{"formula": "amorphous SiO₂ surface with 4.1 OH groups per nm²", "case": "band of the Si-O stretch of OH bonded to Si (the lower in wavenumber of 2 such; 2 modes per cell) at the reacting site after the step O-H* + SiMe3(OMe) → O-SiMe2(OMe)* + CH4, computational cell 1.5 nm² in area", "xc": "PBEsol", "remark": "such values missed their lab check in r2SCAN+rVV10; one small patch, and a learned potential made the glass; the product may have lower forms", "intensity-weighted harmonic frequency ΣI_iω_i/ΣI_i [cm-1]": 941}
{"formula": "free-standing HfO₂ slab (parent phase: tetragonal P42/nmc, orientation: (001), cation layers: 6)", "case": "each surface loses 2 O per 25 Å² cell and gains 2 F per O lost, hkl referred to a 3.6 × 3.6 × 5.2 Å cell", "xc": "HSE06 on r²SCAN+rVV10 geometries", "remark": "not checked against measurements; the bare film is only metastable; it may have no barrier to the lower form; only metastable", "formation energy of the F-substituted slab from the clean slab and HF with loss of H₂O, per O replaced by 2 F (negative if favourable) [eV]": -1.679, "change in ionization potential relative to the bare film (from the bulk VBM, averaged over both surfaces) [eV]": 0.49}